DFT results

Compound	Space group	System	Theory	Remark	Result
Cu2Al3	P-3m1	Ni on the Al site (Ni(Al)) (11-fold site), 1 in every 18 substituted	SCAN	-	average DOS within approximately ±0.4 eV of the Fermi level 0.234 states/eV per atom
CrAlSe3	P21/m	isolated sheet, layer number N = 1	revTPSS	doubtful: it includes the strain energy of another functional's geometry	formation energy -0.68 eV per atom
Hf6Sb2As	P-62m	(10-10) surface, 19.4 Å film	DFT (PBEsol)	doubtful: the cells may differ in a second way, such as a distortion that only some of them made, so their differences needn't come from the stated change	average DOS within approximately ±0.2 eV of the Fermi level 0.698 states/eV per atom
La4YGa5	P4/mmm	-	PET-MAD-S 1.6 (machine-learned potential)	doubtful: it relaxed to a cell whose proportions differ from the given one's by over 8%	C44 33.17 GPa; isotropic Poisson ratio (VRH) 0.337; polycrystalline longitudinal sound velocity 3.206 km s⁻¹; polycrystalline transverse sound velocity 1.590 km s⁻¹; Debye temperature from elastic wave velocities 179.8 K
SrPdGa2	R-3m	(10-10) surface, 9.9 Å film	DFT (PBEsol)	-	average distance from each atom to its closest neighbor 2.661 angstrom; z_max − z_min of the slab's atomic positions 8.504 angstrom; shortest interatomic distance 2.458 angstrom
Sc3As2Te	P63/mmc	P substituting for Te, 1 in 8	hybrid DFT (HSE06)	-	average DOS within approximately ±0.4 eV of the Fermi level 0.232 states/eV per atom
NbMoNi2Al4	P-4m2	neutral Ni on the Al site (Ni(Al)) (next to 4 Al, 4 Nb and 4 Ni), 32-atom supercell, elemental reference states	DFT (r2SCAN)	-	energy of formation 0.36 eV
Ca4IrO6	R-3c	Mg substituting for Ca (6-fold site), 1 in 16	DFT-LDA	-	total spin moment m_s of the cell 3.943 μ_B; maximum local spin moment 0.542 μ_B
TaPd9Sb2	P4/mmm	Zn on the Pd site (Zn(Pd)) (site 1 of 4), x_Zn = 5.56%	DFT (PBEsol)	-	average DOS within approximately ±0.4 eV of the Fermi level 0.673 states/eV per atom
Ga4PAs2Sb	Amm2	neutral As on the P site (As(P)), cell size N_atoms = 32	r2SCAN+D3(BJ)	-	calculated maximum gap around the Fermi energy 0.273 eV; calculated electronic gap between occupied and empty levels 0.273 eV
Sc2W2C3	C2/m	(001) slab, film 15.5 angstroms in thickness	DFT (r2SCAN)	-	work function φ 4.38 eV
MnGaAl2	I4/mmm	(100) slab, film 5.6 angstroms in thickness	PBEsol+DMFT	-	maximum long-time d-shell magnetic moment in the paramagnetic phase 3.379 μ_B; max. instantaneous d moment 3.544 μ_B